Simulation summary

When an N atom (in C2H6N; bonded to 2 C, and to 2 Cu of the surface; one of 2 alike) of the adsorbed product of the step Ti(NMe2)3* → Ti(NMe2)2* + NMe2* (earlier: Ti(NMe2)4 dissociates at its bond to NMe2) on pristine copper (111) substrate (adsorption density 1.14 nm⁻²) is calculated with r2SCAN+rVV10 (remark: the product may have lower forms), the N-C bond distance is 1.45 Å, the d_min(N_ads–Cu_surf) is 2.02 Å, the d_max(N–Cu) to the surface is 2.04 Å and the height above the topmost non-hydrogen atom of the adsorbate-free surface is 1.8 Å.
When an N atom (in C7H11NTi; bonded to 2 C and Ti) of the adsorbed product of the step O-H* + O-Ti(C5H5)(NMe2)2* → (O)2Ti(C5H5)(NMe2)* + HNMe2 (earlier: TiCp(NMe2)3 binds at O-H and loses NMe2 as HNMe2) on hydroxylated anatase TiO2(001), with 4.7 terminal OH per nm² (coverage 0.78 per nm²) is calculated with r2SCAN+rVV10 (remark: the real surface's full reconstruction is left out; the product may have lower forms), the N-C bond distance is 1.45 Å, the N-Ti bond distance is 1.90 Å and the height above the topmost non-hydrogen atom of the adsorbate-free surface is 1.9 Å.